DFT results

We ran DFT-PBEsol on a 2D slab of WMoSe3Te (+1.5% uniaxial strain along the shortest lattice vector, other dimensions fixed) and found that its total energy per atom referenced to zero strain is 2.315 meV per atom and its 2D uniaxial stress σ (positive in tension) is 1.646 N/m.

When CsLuS2 (P63/mmc) (+3% biaxial strain in the (0001) plane) is calculated with DFT-PBEsol, the total energy per atom referenced to zero strain is 13.38 meV per atom and the mean biaxial stress (tension positive) is 2.664 GPa.

When GaAl3As4 (P2/m) (+2% biaxial strain in the (100) plane, other dimensions held) is calculated with GFN1-xTB (tight binding) (remark: doubtful: it relaxed to a cell whose proportions differ from the given one's by over 8%), the total energy per atom referenced to zero strain is 7.335 meV per atom and the mean biaxial stress (tension positive) is 3.154 GPa.

We ran PET-OMat-S (machine-learned potential) on CuAlCl4 (P-42c) (+1.5% shear strain between [001] and [110]) and found that its total energy per atom referenced to zero strain is 0.194 meV per atom and its shear stress τ is 0.155 GPa.

When Nb3AlC2 (P63/mmc) (uniaxial strain ε = -0.5% along [0001]) is calculated with MACE-MPA-0 (machine-learned potential), the total energy per atom referenced to zero strain is 0.300 meV per atom and the uniaxial stress (+ tensile, − compressive) is -1.392 GPa.

We ran PET-OMat-S+D3(BJ) (machine-learned potential) on WMoS2Se2 (Pm) (under biaxial strain of -1% in the (001) plane) and found that its total energy per atom referenced to zero strain is 2.738 meV per atom and its mean biaxial stress (tension positive) is -2.391 GPa.

When hexagonal lanthanum sesquioxide (P-3m1) (ε = +2% along [1-100], all other strain components zero) is calculated with DFT-PBE, the total energy per atom referenced to zero strain is 3.918 meV per atom and the uniaxial stress (+ tensile, − compressive) is 3.711 GPa.

We ran SevenNet-l3i5+D3(BJ) (machine-learned potential) on Zr2FeSe2S2 (Cm) (under biaxial strain of +0.5% in the (001) plane) and found that its total energy per atom referenced to zero strain is 0.408 meV per atom and its mean biaxial stress (tension positive) is 0.657 GPa.

When AgCu4As3S4 (Pm) (under biaxial strain of +1.5% in the (001) plane) is calculated with PET-MAD-S 1.6 (machine-learned potential), the total energy per atom referenced to zero strain is 2.580 meV per atom and the mean biaxial stress (tension positive) is 1.407 GPa.

When Sc2Ge2Te5 (P-3m1) (under biaxial strain of -0.8% in the (10-10) plane) is calculated with rev-vdW-DF2, the total energy per atom referenced to zero strain is 0.926 meV per atom and the mean biaxial stress (tension positive) is -0.625 GPa.

We ran GFN1-xTB (tight binding) on wurtzite GaP (P63mc) (+3.6% shear strain between [11-20] and [0001]) and found that its total energy per atom referenced to zero strain is 2.894 meV per atom and its shear stress τ is 1.151 GPa.

We ran MACE-MPA-0 (machine-learned potential) on Sn2Ge5Si (P3m1) (+1.2% shear strain between [0001] and [11-20]) and found that its total energy per atom referenced to zero strain is 0.308 meV per atom and its shear stress τ is 0.319 GPa.

We ran DFT-r2SCAN on Cd6Se5Te (Cm) (under biaxial strain of +0.75% in the (010) plane) and found that its total energy per atom referenced to zero strain is 0.599 meV per atom and its mean biaxial stress (tension positive) is 0.525 GPa.

We ran DFT (LDA) on VSbO5 (Amm2) (applied [001]–[010] shear of +2.25%) and found that its total energy per atom referenced to zero strain is 0.174 meV per atom and its shear stress τ is 0.435 GPa.

We ran PET-OMAD-S (machine-learned potential) on MgLaTl (P-62m) (uniaxial strain ε = -0.8% along [11-20]) and found that its total energy per atom referenced to zero strain is 0.319 meV per atom and its uniaxial stress (+ tensile, − compressive) is -0.519 GPa.

When InGaPSb (P3m1) (under biaxial strain of +2.4% in the (0001) plane, other dimensions fixed) is calculated with DFT-PBE, the total energy per atom referenced to zero strain is 11.91 meV per atom and the mean biaxial stress (tension positive) is 2.735 GPa.

We ran DFT-PBEsol on Hf3NbO8 (Amm2) (-2% uniaxial strain along [010]) and found that its total energy per atom referenced to zero strain is 3.534 meV per atom and its uniaxial stress (+ tensile, − compressive) is -5.154 GPa.

When In3Ga2AlAs6 (P-4m2) (uniaxial strain ε = +2.4% along [100]) is calculated with DFT-PBEsol, the total energy per atom referenced to zero strain is 3.713 meV per atom and the uniaxial stress (+ tensile, − compressive) is 1.935 GPa.

We ran EAM (force field) on CoAgCu3 (I4mm) (under biaxial strain of +1.6% in the (001) plane, other dimensions fixed) and found that its total energy per atom referenced to zero strain is 4.609 meV per atom and its mean biaxial stress (tension positive) is 3.455 GPa.

We ran SevenNet-0 (machine-learned potential) on ordered HgS0.5Se0.5 (P3m1) (under biaxial strain of -2% in the (0001) plane) and found that its total energy per atom referenced to zero strain is 4.987 meV per atom and its mean biaxial stress (tension positive) is -1.383 GPa.

We ran GFN1-xTB (tight binding) on omega-phase titanium (under biaxial strain of +1.6% in the (11-20) plane, other dimensions fixed) and found that its total energy per atom referenced to zero strain is 10.41 meV per atom and its mean biaxial stress (tension positive) is 4.734 GPa.

We ran PET-OMAD-S (machine-learned potential) on InAl5N6 (Cm) (uniaxial strain ε = -1% along [100]) and found that its total energy per atom referenced to zero strain is 0.922 meV per atom and its uniaxial stress (+ tensile, − compressive) is -2.628 GPa.

We ran CHGNet 0.3.0 (machine-learned potential) on pre-perovskite lead(II) titanate (under biaxial strain of +3% in the (001) plane) and found that its total energy per atom referenced to zero strain is 4.210 meV per atom and its mean biaxial stress (tension positive) is 1.375 GPa.

We ran MACE-MPA-0 (machine-learned potential) on stannite Cu2HgSiTe4 (under biaxial strain of -3.6% in the (001) plane) and found that its total energy per atom referenced to zero strain is 13.23 meV per atom and its mean biaxial stress (tension positive) is -2.061 GPa.

When spinel zinc thiochromite (under biaxial strain of -2.4% in the (001) plane, other dimensions fixed) is calculated with CHGNet 0.3.0 (machine-learned potential), the total energy per atom referenced to zero strain is 11.25 meV per atom and the mean biaxial stress (tension positive) is -4.223 GPa.

When InGaAsSb (Cm) (under biaxial strain of +3% in the (010) plane, other dimensions fixed) is calculated with DFT-PBE, the total energy per atom referenced to zero strain is 17.18 meV per atom and the mean biaxial stress (tension positive) is 2.932 GPa.

We ran MACE-MPA-0 (machine-learned potential) on YNbN2S (P-6m2) (+1% uniaxial strain along [0001], other dimensions held) and found that its total energy per atom referenced to zero strain is 0.930 meV per atom and its uniaxial stress (+ tensile, − compressive) is 1.921 GPa.

When In3AlP2Sb2 (R3m) (uniaxial strain ε = -1% along [11-20]) is calculated with SevenNet-l3i5+D3(BJ) (machine-learned potential), the total energy per atom referenced to zero strain is 0.496 meV per atom and the uniaxial stress (+ tensile, − compressive) is -0.560 GPa.

We ran CHGNet 0.3.0 (machine-learned potential) on Mn3OF5 (P-1) (under biaxial strain of +3% in the (001) plane) (remark: not the ground state) and found that its total energy per atom referenced to zero strain is 5.756 meV per atom and its mean biaxial stress (tension positive) is 2.169 GPa.

When FeSi-type cobalt monosilicide (under biaxial strain of +0.5% in the (001) plane) is calculated with DFT (LDA), the total energy per atom referenced to zero strain is 0.669 meV per atom and the mean biaxial stress (tension positive) is 2.191 GPa.

When WMo2Al (Ama2) (uniaxial strain ε = -1.2% along [001]) is calculated with MACE-MPA-0 (machine-learned potential), the total energy per atom referenced to zero strain is 2.082 meV per atom and the uniaxial stress (+ tensile, − compressive) is -3.664 GPa.

When SnGeO4 (Cmmm) (+2% biaxial strain in the (001) plane, other dimensions held) is calculated with PET-OMat-S (machine-learned potential), the total energy per atom referenced to zero strain is 9.847 meV per atom and the mean biaxial stress (tension positive) is 6.586 GPa.